Calculated properties

| Compound | Space group | System | Functional | Hole effective mass mh* harmonically averaged over directions [m_0] |
|---|---|---|---|---|
| SSeZn2 | P-4m2, tetragonal | +1.5% biaxial strain parallel to (001) | GGA-PBEsol | 0.264 |